Calculated properties

Compound & Method & Result \\
\hline
Fm-3m SrS(100) on P41212 SiO2(001) & r²SCAN+rVV10 with HSE06 band edges & valence band step from SiO₂ to SrS 2.72 eV; conduction band step from SiO₂ to SrS -1.42 eV \\
P4mm PbTiO3(100) on I-42d MgGeP2(001) & r²SCAN+rVV10 with HSE06 band edges & valence band step from MgGeP₂ to PbTiO₃ -1.20 eV; conduction band step from MgGeP₂ to PbTiO₃ -0.428 eV \\
InSe (0001) (P6₃/mmc)/MoTe₂ (0001) (P6₃/mmc) & r²SCAN+rVV10 with HSE06 band edges & valence band step from MoTe₂ to InSe -0.478 eV; conduction band step from MoTe₂ to InSe -0.564 eV \\
Bi₂Al₄O₉ (010) (Pbam)/BaTiO₃ (010) (Amm2) & r²SCAN+rVV10 with HSE06 band edges & valence band step from BaTiO₃ to Bi₂Al₄O₉ -0.305 eV; conduction band step from BaTiO₃ to Bi₂Al₄O₉ 0.0396 eV \\
Ga₂O₃ (100) (C2/m)/ZnSe (110) (F4̄3m) & r²SCAN+rVV10 with HSE06 band edges & valence band step from ZnSe to Ga₂O₃ -2.06 eV; conduction band step from ZnSe to Ga₂O₃ -0.230 eV \\
CaSO₄ (100) (Cmcm)/InSe (0001) (P6₃/mmc) & r²SCAN+rVV10 with HSE06 band edges & valence band step from InSe to CaSO₄ -3.16 eV; conduction band step from InSe to CaSO₄ 3.93 eV \\
PbS (110) (Fm3̄m)/GeTe (112̄0) (R3m) & r²SCAN+rVV10 with HSE06 band edges & valence band step from GeTe to PbS -0.580 eV; conduction band step from GeTe to PbS -0.842 eV \\
LaOCl (001) (P4/nmm)/LaCuO₂ (011̄2) (R3̄m) & r²SCAN+rVV10 with HSE06 band edges & valence band step from LaCuO₂ to LaOCl -2.41 eV; conduction band step from LaCuO₂ to LaOCl -0.621 eV \\
Cmcm TlI(001) on Fm-3m NaI(110) & r²SCAN+rVV10 with HSE06 band edges & valence band step from NaI to TlI 0.775 eV; conduction band step from NaI to TlI -1.44 eV \\
ZnCr₂O₄ (111) (Fd3̄m)/WSe₂ (0001) (P6₃/mmc) & r²SCAN+rVV10 with HSE06 band edges & valence band step from WSe₂ to ZnCr₂O₄ -1.44 eV; conduction band step from WSe₂ to ZnCr₂O₄ 1.40 eV \\
4H SiC(11-20) on Pmc21 AlGaN2(100) [wurtzite (11-20)], fit 2 & r²SCAN+rVV10 with HSE06 band edges & valence band step from AlGaN₂ to SiC 1.44 eV; conduction band step from AlGaN₂ to SiC 0.192 eV \\
LiH (100) (Fm3̄m)/K₂MgH₄ (001) (I4/mmm) & r²SCAN+rVV10 with HSE06 band edges & valence band step from K₂MgH₄ to LiH 0.224 eV; conduction band step from K₂MgH₄ to LiH -0.417 eV \\
SnO₂ (101) (P4₂/mnm)/Te₂O₅ (101̄) (P2₁), fit 4 & r²SCAN+rVV10 with HSE06 band edges & valence band step from Te₂O₅ to SnO₂ -0.355 eV; conduction band step from Te₂O₅ to SnO₂ -0.837 eV \\
Li₂S (111) (Fm3̄m)/Ca₄P₂O (101) (I4/mmm) & r²SCAN+rVV10 with HSE06 band edges & valence band step from Ca₄P₂O to Li₂S -1.94 eV; conduction band step from Ca₄P₂O to Li₂S 0.344 eV \\
MnO₂ (110) (P4₂/mnm)/AgCoO₂ (101̄0) (P6₃/mmc) & r²SCAN+rVV10 with HSE06 band edges & valence band step from AgCoO₂ to MnO₂ 0.0551 eV; conduction band step from AgCoO₂ to MnO₂ -0.965 eV \\
SrF₂ (110) (Fm3̄m)/ZnSnAs₂ (100) (I4̄2d), fit 2 & r²SCAN+rVV10 with HSE06 band edges & valence band step from ZnSnAs₂ to SrF₂ -5.78 eV; conduction band step from ZnSnAs₂ to SrF₂ 2.64 eV \\